DFT results

When the reaction Ru(cod)(CO)3* → Ru(cod)(CO)2* + CO* on Ru(0001) precovered with 7.5 NH per nm² (1.59 nm² cell, cod: 1,5-cyclooctadiene) is calculated with harmonic transition-state theory on r2SCAN+rVV10//rev-vdW-DF2 (remark: the same calculation in rev-vdW-DF2 missed its lab check on clean surfaces' barriers; the layer has a lower arrangement that the search missed; may be too fast, as any rise to the separated fragments isn't counted), the log10 of the reaction probability per collision from the gas (300 °C, if the layer doesn't block it) is 0.0.
When the dissociation of adsorbed CH3OH into adsorbed CH2OH and H on C6H6-precovered Mo(110) (1.7 C6H6 per nm²) (periodic surface cell of 1.75 square nanometres) is calculated with harmonic transition-state theory on RPBE//rev-vdW-DF2 (remark: any barrier to entering the layer is left out), the log10 of the reaction probability per collision from the gas (300 °C, if the layer doesn't block it) is -11.2.
When the reaction IrCl3* → IrCl2* + Cl* on Ir(111) precovered with 7.8 Si per nm² (1.03 nm² cell) is calculated with harmonic transition-state theory on rev-vdW-DF2 (remark: this method missed its lab check on clean surfaces' barriers; the surface itself rearranges; may be too fast, as any rise to the separated fragments isn't counted), the log10 of the reaction probability per collision from the gas (300 °C) is 0.0.
We ran harmonic transition-state theory on RPBE//rev-vdW-DF2 on the reaction Rh(acac)(cod)* → Rh(cyclo[CCH2CH2CHCHCH2CH2CH])(acac)* + H* on Rh(211) precovered with 11.2 H per nm² (1.78 nm² cell, acac: acetylacetonate, cod: 1,5-cyclooctadiene) (remark: may be too fast, as any rise to the separated fragments isn't counted) and found that its log10 of the reaction probability per collision from the gas (300 °C, if the layer doesn't block it) is -18.5.